We ran r2SCAN on the V_Cl^{0} defect (site 1 of 2) in ordered NaCl0.8Br0.2 (space group R-3m, no. 166) (30-atom cell, chemical potentials of the pure elements) (remark: doubtful: it includes the strain energy of another functional's geometry) and found that its formation energy is 4.96 eV.
We ran PBEsol on the V_Se^{0} defect in trigonal Se (27-atom cell, chemical potentials of the pure elements) and found that its formation energy is 1.34 eV.